tetragonal RuUSb2 (P4/nmm) by HISS -> net moment 0.5 μB per atom
tetragonal AuZnTi (I4mm) by mTASK -> net moment 0.5 μB per atom
Co4InNi (P-6m2) by HSEsol -> net moment 1.5 μB per atom
tetragonal Sn3U (P4/mmm), under biaxial strain of +4.5% in the (110) plane by DFT-LDA -> net moment 0.0 μB per atom
cubic AlNiCo2 (Fm-3m), ε_[111] = +1.6%, uniaxial by BEEF-vdW -> net moment 0.7 μB per atom
trigonal VCrRbCl6 (P-31c), under biaxial strain of +0.5% in the (0001) plane by HSE06 hybrid DFT -> net moment 0.7 μB per atom
orthorhombic Ni7PdPtMn3 (Pmmm), at p = 1.5 GPa by DFT-LDA -> net moment 1.1 μB per atom
orthorhombic Zn3Co2Cr (Cmmm) by BEEF-vdW -> net moment 0.8 μB per atom
tetragonal Ga6Ni2Co3Rh (I4/mmm) by mBEEF (remark: doubtful) -> net moment 0.3 μB per atom
orthorhombic Fe2AgSbTe4 (Aem2) by DFT (PBEsol) -> net moment 0.0 μB per atom
tetragonal AlCo2Ti (P4/mmm), in the unit cell of TiRu2Al by r2SCAN meta-GGA -> net moment 0.3 μB per atom [observed: unstrained AlCo2Ti (Heusler): saturation moment per atom = 0.185 μB]
orthorhombic InPd4Co (Cmmm) by r2SCAN+rVV10 -> net moment 0.4 μB per atom